DFT results

AgSbS16F6 (C2/c) (P = 1 GPa) was studied in r2SCAN+D3(BJ), where its longest Sb–X distance (X = first-shell neighbor) equals 1.902 Å and its dilatation ΔV/V equals -5.832 %.
Within PBEsol, NaSbV4O12 (P-1) (+2% biaxial strain in the (001) plane) is found to have a longest Sb–X distance (X = first-shell neighbor) of 2.297 Å and an out-of-plane strain normal to (001) of -0.719 %.
SbPOCl8 (Pnma) (P = 0.5 GPa) was studied in r2SCAN+D3(BJ), where its longest Sb–X distance (X = first-shell neighbor) equals 2.390 Å and its dilatation ΔV/V equals -3.972 %.
Within r2SCAN, InSb (Cmcm) (+1% biaxial strain in the (010) plane) is found to have a longest Sb–X distance (X = first-shell neighbor) of 4.123 Å and an out-of-plane strain normal to (010) of -0.565 %.
Within HSE06, Mg2SbAs3 (Cmc21) (P = 1.5 GPa) is found to have a longest Sb–X distance (X = first-shell neighbor) of 2.634 Å and a dilatation ΔV/V of -2.809 %.
Within r2SCAN, MoPSb (Cmc21) (-0.8% isotropic strain within the (100) plane) is found to have a longest Sb–X distance (X = first-shell neighbor) of 2.785 Å and an out-of-plane strain normal to (100) of 0.562 %.
Ba3Cu4Sb4 (C2/m) (P = 8 GPa) was studied in r2SCAN, where its longest Sb–X distance (X = first-shell neighbor) equals 2.674 Å and its dilatation ΔV/V equals -11.21 %.
Within HSE06, GaAl3P2Sb2 (Cm) (+1% isotropic strain within the (001) plane) is found to have a longest Sb–X distance (X = first-shell neighbor) of 2.679 Å and an out-of-plane strain normal to (001) of -0.743 %.